Compound	Symmetry	Functional	Volume [Å³/atom]
PdCu$_{2}$Sn$_{2}$	P-6m2	r²SCAN+SOC	18.0